According to HSE06+D3(BJ), HfSnS4 in P-3m1 (remark: doubtful: it includes the strain energy of another functional's geometry) has a formation energy of -1.23 eV/atom.

At the r²SCAN+D3(BJ)-ATM level, monoclinic Ca₃AsF₃ in #11 shows a formation energy of -3.08 eV/atom.

According to PBEsol, InGa3Sb2As2 in Pmm2 has a formation energy of -0.16 eV/atom.

According to RPA@r²SCAN, trigonal KInO₂ in #164 has a formation energy of -1.79 eV/atom.

At the r²SCAN+D4 level, monoclinic SrZn₂Cl₆ in #12 shows a formation energy of -1.84 eV/atom.

According to r²SCAN, monoclinic Bi₂Si₂O₇ in #12 has a formation energy of -2.24 eV/atom.

At the SevenNet-l3i5 (machine-learned potential) level, cubic antiperovskite Li₃SeF shows a formation energy of -1.89 eV/atom.

At the SCAN level, tetragonal ZnAl₂SnAs₄ in #121 (remark: doubtful: it includes the strain energy of another functional's geometry) shows a formation energy of -0.40 eV/atom.

According to r²SCAN, tetragonal AgAu₅Sn₂ in #139 has a formation energy of 0.02 eV/atom.

At the MS0 level, monoclinic ordered PbS₀.₅Se₀.₂₅Te₀.₂₅ in #8 (remark: doubtful: it includes the strain energy of another functional's geometry) shows a formation energy of -0.44 eV/atom.

According to vdW-DF3-opt2, Hf2ZrS3Te3 in P3m1 has a formation energy of -1.27 eV/atom.

According to PET-OMat-S (machine-learned potential), orthorhombic ordered Cd₀.₂Hg₀.₈S₀.₂Te₀.₈ in #44 has a formation energy of -0.22 eV/atom.

At the mBEEF level, hexagonal YZrB₄ in #191 shows a formation energy of -0.81 eV/atom.

According to TM, orthorhombic Fe₉ZnCd₂ in #65 (remark: doubtful: it includes the strain energy of another functional's geometry) has a formation energy of 0.32 eV/atom.

At the PBEsol level, CTiV in P3m1 (1 + 1 superlattice) shows a formation energy of -0.57 eV/atom.

According to MACE-MPA-0 (machine-learned potential), K6OSI2 in Fm-3m has a formation energy of -1.29 eV/atom.

According to r²SCAN+D3(BJ), PbFCl-type LaSeF in P4/nmm has a formation energy of -3.37 eV/atom.

At the MACE-MPA-0 (machine-learned potential) level, Y6InBiCO in F-43m shows a formation energy of -1.07 eV/atom.

According to r²SCAN+rVV10, hexagonal Mo₂GeN in #194 has a formation energy of -0.11 eV/atom.

At the HSE06 level, tetragonal Ti₆Fe₄ZnIn in #139 shows a formation energy of 0.01 eV/atom.

At the LDA level, trigonal PdAuNiSn in #156 shows a formation energy of -0.07 eV/atom.

At the r²SCAN+SOC level, orthorhombic HfZrN in #65 shows a formation energy of -1.37 eV/atom.

According to r²SCAN, Cs2CdSnCl6 in Fm-3m has a formation energy of -1.70 eV/atom.

According to PET-OMAD-S+D3(BJ) (machine-learned potential), In4Se3S in Cm has a formation energy of -0.47 eV/atom.

At the r²SCAN level, La2Pd2PAsO2 in P4mm shows a formation energy of -2.09 eV/atom.

According to r²SCAN, MgHgS2 in I-42d has a formation energy of -0.94 eV/atom.

According to TM, RaPdO3 in P63mc has a formation energy of -1.58 eV/atom.

At the AM05 level, orthorhombic KAuH₂ in #71 shows a formation energy of -0.10 eV/atom.

According to PET-OMat-S (machine-learned potential), orthorhombic Ba₄SbCl₅ in #71 has a formation energy of -2.30 eV/atom.

According to SOGGA11, rhombohedral In₇P₆Sb in #160 (remark: doubtful: it includes the strain energy of another functional's geometry) has a formation energy of -0.14 eV/atom.

At the PET-OMat-S+D3(BJ) (machine-learned potential) level, rhombohedral Zn₇Se₅Te₂ in #160 shows a formation energy of -0.56 eV/atom.

At the WC level, trigonal Pb₅HgSe₃Te₃ in #156 (remark: doubtful: it includes the strain energy of another functional's geometry) shows a formation energy of -0.37 eV/atom.